Calculated properties

crystal & space group & system & functional & density of states within about 0.2 eV of the Fermi energy [states/eV per atom] \\
\hline
CuAl6 & C2/m & at 5 GPa & LDA (VWN) & 0.335 \\
orthorhombic Au$_2$CdGeSe$_4$ & Amm2 & - & HSE06 & 0.223 \\
monoclinic Bi$_3$Sb$_2$Te$_2$ & C2/m & - & r2SCAN & 0.283 \\
monoclinic Nb$_5$Ag$_3$ & C2/m & - & LDA & 0.871 \\